Task: estimate the rev-vdW-DF2 result for the band of the C-H stretch of CH bonded to two C (4 modes per cell) at the reacting site after the step aniline → NHPh* + H* (aniline dissociates at a bond to H) on pristine Cu(111) (0.9 nm² surface cell) (remark: the product may have lower forms).
Answer: average length of the stretching bonds 1.094 Å